Simulation summary

According to HISS, an O dangling bond (backed by two Hf) near the interface of amorphous HfO2 on monolayer MoS2 (1.2 Å into the amorphous HfO2 from interface 1, total charge 0, reaction: O-H → bare O + H on a nearby anion) (remark: one path at one site in one model; not checked against measurements) has a forward barrier of 0.97 eV.
At the hybrid DFT (HSE06) level, a Si dangling bond (backed by three O) near the interface of nitrided SiO2 on Si0.75Ge0.25(110) strained to Si (6.1 Å into the amorphous SiO2 from interface 1, total charge 0, reaction: Si• + HF → Si-F + H) (remark: one path at one site in one model; the released atom ends up bonded, not free; the reactants have a lower arrangement; not checked against measurements) shows a forward barrier of 0.93 eV and a reaction energy (final less initial state) of -1.68 eV.
According to RPBE, a near-interface Ge dangling-bond defect backed by one Ge and two Si at SiO2 on relaxed Si0.25Ge0.75(001) (1.4 Å into the Si0.25Ge0.75 from interface 1, total charge 0, reaction: Ge• + NH3 → Ge-NH2 + H) (remark: one path at one site in one model; the released atom ends up bonded, not free; an end point may not be fully relaxed; the path dips below its start; not checked against measurements) has a forward barrier of 1.51 eV.
At the hybrid DFT (HSE06) level, a dangling bond of C3≡Si• type near the SiO2 interface with both polar faces of 4H-SiC (model 3) (0.6 Å into the 4H-SiC from interface 1, the Si face, (0001), of 4H-SiC against SiO2, total charge 0, reaction: Si• + NH3 → Si-NH2 + H) (remark: one path at one site in one model; the dangling bond's spin starts on another atom; the bonds that change differ from those named; the released atom ends up bonded, not free; not checked against measurements) shows a forward barrier of 0.75 eV, a reverse barrier of 1.69 eV and a reaction energy (final less initial state) of -0.94 eV.
According to DFT (r2SCAN), a near-interface oxygen vacancy in the a-Al2O3/ZnO(11-20) stack (2.3 Å into the ZnO from interface 1, total charge 0, reaction: the O vacancy + H2 → 2 H on its cations) (remark: one path at one site in one model; more than one step, with one saddle converged; not checked against measurements) has a forward barrier of 0.23 eV and a reverse barrier of 1.37 eV.
According to HISS, a Si dangling bond (backed by three Si) near the interface of HfSiO4 on Si(001) (0.6 Å into the Si from interface 1, the upper (001) face of Si against HfSiO4, total charge 0, reaction: Si-H + HF → Si-F + H2) (remark: one path at one site in one model; not checked against measurements) has a forward barrier of 1.54 eV, a reverse barrier of 1.80 eV and a reaction energy (final less initial state) of -0.26 eV.
At the RPBE level, an N dangling bond (backed by two Si and one Ga) near the interface of Si3N4 on the polar faces of Al0.25Ga0.75N (1.4 Å into the amorphous Si3N4 from interface 1, the metal face, (0001), of Al0.25Ga0.75N against Si3N4, total charge 0, reaction: N-H + H′2 → N-H′ + HH′) (remark: one path at one site in one model; more than one step, with one saddle converged; not checked against measurements) shows a forward barrier of 1.60 eV and a reverse barrier of 1.60 eV.
According to HISS, a near-interface As dangling bond back-bonded to three Ga atoms in HfO2/GaAs(110) (1.3 Å into the GaAs from interface 1, the upper (110) face of GaAs against HfO2, total charge +1, reaction: As-H + H in a bond of the channel → bare As + H2) (remark: one path at one site in one model; the bonds that change differ from those named; not checked against measurements) has a forward barrier of 2.31 eV.